Calculations on Ti at the Σ5 [001] symmetric tilt grain boundary with (210) boundary plane in fcc Ir (1.21 at/nm² of solute) with r²SCAN (remark: this method missed its lab check) yield a solute segregation energy from its most stable site in bulk Ir to the most favourable segregation site (negative for exothermic segregation) of -0.12 eV.